First-principles data

[HSE06] Bi₂Ag₃Cs₃ (#64): theoretical lowest direct bandgap = 1.60 eV, theoretical Eg (with SOC) = 1.24 eV
[HSE06] ordered Ba₀.₃₇₅Sr₀.₆₂₅Si₂ (#6): theoretical lowest direct bandgap = 1.34 eV, theoretical Eg (with SOC) = 1.18 eV